Calculations on Mg2SnCdS4 [C2/m, #12] with DFT (PBEsol) yield a vt (polycrystal) of 3.002 km s⁻¹ and a θD^el of 368.9 K. Calculations on PtNi3S6 [R-3] (R-3 order with 50% unlike pairs) with hybrid DFT (HSE06) (remark: doubtful: it includes the strain energy of another functional's geometry) yield a ΔEf of -0.27 eV per atom. With hybrid DFT (HSE06), we obtain for SiGe3N4O2 [P1, #1] an a-axis lattice constant of 5.056 Å, a b of 5.424 Å, a unit-cell edge length c of 5.434 Å, a volumetric mass density of 4.160 g cm⁻³, an average nearest-neighbor distance of 1.724 Å and a smallest first-neighbour distance of nitrogen of 1.718 Å. With DFT (r2SCAN), we obtain for KSeO4 [P-1, #2] (uniaxial strain ∥ [100]: +0.75%) a computed minimum direct band gap of 4.051 eV. Calculations on TaFe2Al [P4/mmm, #123] with hybrid DFT (HSE06) (remark: without LO-TO splitting) yield an ω_max(Γ) of 398 cm^-1. Calculations on SrZnBiF [P4/nmm] (+1.5% biaxial strain in the (001) plane) with Hartree-Fock yield a volume per atom of 25.7 Å^3/atom. With DFT (r2SCAN), we obtain for TaVNi6 [Pmm2] (+1.2% biaxial strain in the (010) plane) an a-axis lattice constant of 4.189 Å, a b of 4.969 Å, a unit-cell edge length c of 4.480 Å, a volumetric mass density of 10.40 g cm⁻³, an average nearest-neighbor distance of 2.451 Å and a smallest first-neighbour distance of nickel of 2.413 Å. With HSE06+D3, we obtain for C3H12BN (trimethylamine borane) [R3m, #160] (at 3 GPa) a computed minimum direct band gap of 8.250 eV and a hole effective mass (harmonic mean over directions) of 2.441 m_e.